Crystal	Case	Functional	Si-F distance at the transition state (a bond that the reaction forms) [Å]	Scissile F–C bond length in the transition structure [Å]	Lower bound on the imaginary frequency of the transition state [cm-1]
H-Si(111) surface with each top Si atom singly terminated	etch step (*Si)3Si• + CHF3(g) → (*Si)3SiF + CHF2(g) (the dangling bond taking F from CHF3), simulation cell of 1.15 nm²	r2SCAN+rVV10	2.01	1.72	676